Calculated properties

| crystal | functional | remark | result |
|---|---|---|---|
| rhombohedral La₄Ti₃O₁₂ (0001) with a cubic ZrRh₃ (111) overlayer | r²SCAN+rVV10 | this method failed a lab check: work of separation | work of separation 1.95 J/m² |
| Ta₅Si₃/Si (111) stack, with In segregated at the interface | r²SCAN | - | interface energy 1.40 J/m² |
| 1L-SnS₂ on a Ru (112̄0) electrode | r²SCAN+rVV10 with HSE06 band edges | the sheet didn't stay whole; this method failed a lab check: a barrier's change between two contacts, against spectra | electron barrier 0.617 eV; hole barrier 1.847 eV |
| orthorhombic SrCaSn (100) with a hexagonal FeSn (0001) overlayer | r²SCAN+rVV10 | - | shortest distance across 3.03 Å; interface dipole 2.46 eV |
| Pm-3n W(100) on R-3m MgCN2(01-12) | r²SCAN+rVV10 | this method failed a lab check: work of separation | work of separation 1.44 J/m² |
| a-Hf₀.₇Ga₀.₃O₁.₁₃N₀.₄₈ on top of GaN | r²SCAN with hybrid band edges | a learned potential made the glass | hole barrier 0.161 eV |
| tetragonal MgGeAs₂ (110)/tetragonal InGaP₂ (112) [zincblende (110)] | HSE06 | not checked against measurements | valence offset (film less substrate) 0.07 eV; conduction offset (film less substrate) -0.20 eV |
| InₓAl₁₋ₓSb (x = 0.625)/InₓGa₁₋ₓSb (x = 0.5625), pseudomorphic on InSb(001) | HSE06 with spin–orbit coupling | a layer has next to no gap | electron barrier from the first layer into the second -0.476 eV; hole barrier from the first layer into the second -0.202 eV; calculated first layer's gap 0.528 eV; calculated second layer's gap -0.149 eV |